Compound & Space group & Functional & Remark & Volume [Å³/atom] \\
\hline
Ag4Sn & C2/m, monoclinic & PET-MAD-S 1.6 (machine-learned potential) & doubtful & 18.7 \\